First-principles data

Within r²SCAN, a neutral hydrogen-site vacancy (V_H) in H₄CoO₂Br₂ (C2/m, no. 12) (27-atom supercell, elemental reference states) (remark: doubtful: it includes the strain energy of another functional's geometry) is found to have an E_f of 2.0 eV.
Within r²SCAN, a neutral antimony-site vacancy (V_Sb) (next to 3 Sc and 3 Y) in Sc₃Y₅Sb₈ (R3̄m, no. 166) (32-atom supercell, elemental reference states) is found to have an E_f of 3.4 eV.
A neutral aluminum-site vacancy (V_Al) (site 4 of 6) in Al₁₁Co (P3̄m1, no. 164) (Co-rich limit, 48-atom supercell) was studied in MS0 (remark: doubtful: it includes the strain energy of another functional's geometry), where its E_f equals 0.3 eV.
Within r²SCAN, a neutral tungsten-on-molybdenum antisite defect (W_Mo) in Mo₂W₄VTa (P4̄m2, no. 115) (32-atom supercell, elemental reference states) is found to have an E_f of 0.1 eV.
A neutral antimony-on-arsenic antisite defect (Sb_As) (site 2 of 3) in Ga₈P₂As₃Sb₃ (P3m1, no. 156) (48-atom supercell, elemental reference states) was studied in r²SCAN, where its E_f equals 0.5 eV.
Within BEEF-vdW, the neutral hydrogen interstitial (Hᵢ) in Hg₅CdSTe₅ (Cm, no. 8) (36-atom supercell, elemental reference states) (remark: doubtful: it includes the strain energy of another functional's geometry) is found to have an E_f of 0.9 eV.
Within rVV10, a neutral chlorine-site vacancy (V_Cl) in TiClI₂ (Ama2, no. 40) (32-atom supercell, elemental reference states) (remark: doubtful) is found to have an E_f of 3.2 eV.
A neutral Si-on-Ge antisite in GeSiC (P-3m1) (24-atom cell, from the pure elements) was studied in LAK (remark: doubtful: it includes the strain energy of another functional's geometry), where its E_f equals -0.4 eV.
Within HSE, a neutral rhodium-site vacancy (V_Rh) (site 1 of 3) in Rh₈Sr₃B₆ (Fmmm, no. 69) (34-atom supercell, elemental reference states) (remark: doubtful: it includes the strain energy of another functional's geometry) is found to have an E_f of 3.9 eV.
The neutral oxygen interstitial (Oᵢ) in CoIrCaSi₂ (I4̄m2, no. 119) (25-atom supercell, elemental reference states) was studied in r2SCAN+rVV10, where its E_f equals -1.8 eV.
A neutral H interstitial in MgCd2HgS4 (Pm) (32-atom cell, from the pure elements) was studied in r2SCAN+D4, where its E_f equals 1.6 eV.
A neutral As vacancy in SrAuAs (P63/mmc) (24-atom cell, from the pure elements) was studied in r2SCAN+D4 (remark: doubtful), where its E_f equals 2.8 eV.
Within GGA-PBEsol, a neutral tantalum-site vacancy (V_Ta) (site 1 of 3) in MoTa₃C₂ (P3m1, no. 156) (24-atom supercell, elemental reference states) is found to have an E_f of 5.2 eV.
A neutral Si-on-Sb antisite (site 1 of 2) in La8SiSb5 (I-4) (28-atom cell, from the pure elements) was studied in MACE-MPA-0 (machine-learned potential), where its E_f equals 1.2 eV.
A neutral molybdenum-on-cobalt antisite defect (Mo_Co) in Co₃Rh₃MoTa (P6̄m2, no. 187) (24-atom supercell, elemental reference states) was studied in HSE (remark: doubtful: it includes the strain energy of another functional's geometry), where its E_f equals 0.9 eV.
A neutral yttrium-on-aluminum antisite defect (Y_Al) in Al₃PtY₃Si₂ (P6̄2m, no. 189) (27-atom supercell, elemental reference states) was studied in TM (remark: doubtful: it includes the strain energy of another functional's geometry), where its E_f equals 1.3 eV.
A neutral nickel-on-yttrium antisite defect (Ni_Y) in GaNi₂Y (P6₃/mmc, no. 194) (32-atom supercell, elemental reference states) was studied in r2SCAN+rVV10, where its E_f equals 3.5 eV.
Within MACE-MPA-0 (machine-learned potential), a neutral palladium-site vacancy (v_Pd) in PdCoV₆ (Pm3̄, no. 200) (32-atom supercell, elemental reference states) is found to have an E_f of 2.8 eV.
A neutral silver-site vacancy (V_Ag) (site 3 of 3) in Ga₄Zn₂Ag₅ (P1̄, no. 2) (33-atom supercell, elemental reference states) was studied in PET-OMat-S (machine-learned potential), where its E_f equals 0.5 eV.
A neutral hafnium-site vacancy (V_Hf) (site 1 of 4) in Zr₃Hf₄C₂N₅ (P1, no. 1) (42-atom supercell, elemental reference states) was studied in GGA-PBEsol, where its E_f equals 3.0 eV.
Within BEEF-vdW, a neutral H interstitial in MgY2Sn9 (P4/mmm) (24-atom cell, from the pure elements) (remark: doubtful: it includes the strain energy of another functional's geometry) is found to have an E_f of 0.9 eV.
Within MS1, a neutral sulfur-on-silver antisite defect (S_Ag) in SnAg₂Sc₂S₆ (C2/m, no. 12) (33-atom supercell, elemental reference states) (remark: doubtful: it includes the strain energy of another functional's geometry) is found to have an E_f of 1.7 eV.
Within r²SCAN, a neutral gallium-on-silicon antisite defect (Ga_Si) in Ga₃Ba₂Si (Fmmm, no. 69) (24-atom supercell, elemental reference states) is found to have an E_f of 0.1 eV.
Within r²SCAN, a neutral platinum-site vacancy (V_Pt) in AlPtMg (Pnma, no. 62) (24-atom supercell, elemental reference states) is found to have an E_f of 3.2 eV.
A neutral platinum-site vacancy (V_Pt) in Pt₂MnZr (P4/mmm, no. 123) (32-atom supercell, elemental reference states) was studied in SOGGA (remark: doubtful: it includes the strain energy of another functional's geometry), where its E_f equals 3.2 eV.
A neutral lithium-on-aluminum antisite defect (Li_Al) in AlPtLi₂ (F4̄3m, no. 216) (64-atom supercell, elemental reference states) was studied in mBEEF (remark: doubtful: it includes the strain energy of another functional's geometry), where its E_f equals 1.1 eV.
A neutral iridium-site vacancy (V_Ir) (8-fold site) in Al₄NiIr₂Ru (P4mm, no. 99) (32-atom supercell, elemental reference states) was studied in TM (remark: doubtful: it includes the strain energy of another functional's geometry), where its E_f equals 2.5 eV.
Within r²SCAN, a neutral yttrium-on-zinc antisite defect (Y_Zn) in Zn₄RuY (F4̄3m, no. 216) (24-atom supercell, elemental reference states) is found to have an E_f of 1.8 eV.
Within GGA-PBEsol, a neutral lanthanum-site vacancy (V_La) (site 2 of 2) in La₈Si₅As (I4̄, no. 82) (28-atom supercell, elemental reference states) is found to have an E_f of 3.0 eV.
A neutral Ge-on-Si antisite in SnGeSi2O8 (P-4) (24-atom cell, from the pure elements) was studied in SevenNet-l3i5+D3(BJ) (machine-learned potential), where its E_f equals 3.5 eV.
Within r²SCAN, a neutral C interstitial in Bi4As3 (R-3m) (28-atom cell, Bi-rich) is found to have an E_f of 2.6 eV.
Within HSE, a neutral selenium-site vacancy (V_Se) (site 6 of 7) in W₃TaSe₇Te (P3m1, no. 156) (48-atom supercell, elemental reference states) (remark: doubtful: it includes the strain energy of another functional's geometry) is found to have an E_f of 3.5 eV.